anion dissociation (SnClI⁻ → SnI⁻ + Cl, gas phase) | ωB97M-V//ωB97X-D3(BJ) (remark: not checked against measurements) | E_diss at 0 K: 4.12 eV
reaction WS3⁺(g) → WS2(g) + S⁺(g) | ωB97M-V//ωB97X-D3(BJ) (remark: not checked against measurements; a ground state's spin is unsure) | E_diss at 0 K: 6.20 eV
the gas-phase dissociation CoCl2(OH)⁻ → CoCl(OH) + Cl⁻ | ωB97M-V//ωB97X-D3(BJ) (remark: not checked against measurements) | E_diss at 0 K: 2.22 eV
dissociation of SF⁻ into S and F⁻ in the gas phase | ωB97M-V//ωB97X-D3(BJ) (remark: not checked against measurements) | E_diss at 0 K: 2.65 eV
reaction AsH2(SH)⁺(g) → AsH(SH)(g) + H⁺(g) | ωB97M-V//ωB97X-D3(BJ) (remark: not checked against measurements) | E_diss at 0 K: 7.18 eV
gas-phase dissociation Si(NMe2)⁺ → Si⁺ + NMe2 | ωB97M-V//ωB97X-D3(BJ) (remark: not checked against measurements) | E_diss at 0 K: 5.60 eV
the gas-phase dissociation PH2(OSiMe3)⁺ → PH(OSiMe3) + H⁺ | ωB97M-V//ωB97X-D3(BJ) (remark: not checked against measurements) | E_diss at 0 K: 8.35 eV
gas-phase reaction HfOCl2⁻ → HfCl2 + O⁻ | ωB97M-V//ωB97X-D3(BJ) (remark: not checked against measurements) | E_diss at 0 K: 7.69 eV
gas-phase dissociation MoCl5(NHtBu)⁺ (rearranged) → MoCl4(NHtBu) + Cl⁺ | ωB97M-V//ωB97X-D3(BJ) (remark: not checked against measurements; the ion is at best metastable) | E_diss at 0 K: 6.08 eV
reaction AlH2I⁺(g) → AlH2(g) + I⁺(g) | ωB97M-V//ωB97X-D3(BJ) (remark: not checked against measurements) | E_diss at 0 K: 4.50 eV
the gas-phase dissociation Mo(MeCp)(CO)(NO)⁻ → Mo(MeCp)(CO)⁻ + NO | ωB97M-V//ωB97X-D3(BJ) (remark: not checked against measurements; a ground state's spin is unsure) | E_diss at 0 K: 3.83 eV
gas-phase reaction CFI3⁻ → CI3 + F⁻ | ωB97M-V//ωB97X-D3(BJ) (remark: not checked against measurements) | E_diss at 0 K: 2.83 eV
gas-phase dissociation MoCp2Br2⁻ (in loosely held pieces) → MoCpBr2 + Cp⁻ | ωB97M-V//ωB97X-D3(BJ) (remark: not checked against measurements) | E_diss at 0 K: 2.77 eV
anion dissociation (RhHCl⁻ → RhH⁻ + Cl, gas phase) | ωB97M-V//ωB97X-D3(BJ) (remark: not checked against measurements) | E_diss at 0 K: 4.64 eV
unimolecular decomposition B(NCO)3⁻ → NCO + B(NCO)2⁻ in vacuum | ωB97M-V//ωB97X-D3(BJ) (remark: not checked against measurements) | E_diss at 0 K: 4.94 eV
gas-phase dissociation SbH2Ph⁻ → SbHPh⁻ + H | ωB97M-V//ωB97X-D3(BJ) (remark: not checked against measurements; the ion is at best metastable) | E_diss at 0 K: 0.90 eV